InSb in Cmcm, Ga substituting for In (site 1 of 2), 16.7% Ga
functional: r²SCAN+D4+SOC
density of states within about 0.4 eV of the Fermi level: 0.374 states/eV per atom

IrBi2 in C2/m, #12
functional: PBEsol
lattice constant a: 12.92 Å
lattice constant b: 4.104 Å
lattice constant c: 5.865 Å
density: 13.41 g/cm³
mean distance to the nearest neighbour: 2.771 Å
β of the conventional cell: 103.6 °